First-principles data

LuScTe2 (R-3m) by r2SCAN → magnetic moment per atom 0.00 Bohr magnetons per atom
Pb4HfTi3O12 (I4mm) by r2SCAN → magnetic moment per atom 0.00 Bohr magnetons per atom
ZrBr2 (P63/mmc) by r2SCAN → magnetic moment per atom 0.00 Bohr magnetons per atom
Cu2SiSe3 (Imm2) by r2SCAN+rVV10 → magnetic moment per atom 0.00 Bohr magnetons per atom